Computed values

Compound, Symmetry, Case, Functional, Surface formation energy [J/m^2]
(CO2)2(SO3), "P2_1, #4", (11-4) facet, r2SCAN+rVV10, 0.14
PdGe2 (110), "Pa-3, #205", -, r2SCAN+rVV10, 0.74